Calculated properties

Cu2 Mn1 S3 Se1 Sn1 (Cm, No. 8) / r2SCAN meta-GGA / energy above the convex hull 20 meV per atom / cohesive energy (E_coh) 3.78 eV per atom / D_calc 4.68 g/cm^3 / energy of formation including the spin-orbit interaction -0.571 eV per atom
Am1 Cl6 Cu1 (C2/m, No. 12) / r²SCAN+rVV10 / hole eff. mass (9° from [101]) 1.1 m_e / hole eff. mass (11° from [10−1]) 4.1 m_e
Ba1 Li1 O3 Pr1 (P2_1/m, No. 11) / r²SCAN shifted to the HSE06 gap / long-wavelength limit of the optical refractive index n_∞ 1.91 / electronic part of the relative permittivity (ε_el) 3.64 / refractive index n (λ = 589 nm) 1.95 / long-wavelength birefringence 0.037 / Δn at 589 nm 0.040 / Abbe number (ν_d) 34
Ag1 Hg2 Pd3 (Cmmm, No. 65) / r2SCAN meta-GGA / nearest-neighbour Pd–Hg distance 2.78 Å / nearest-neighbour Pd–Ag distance 2.83 Å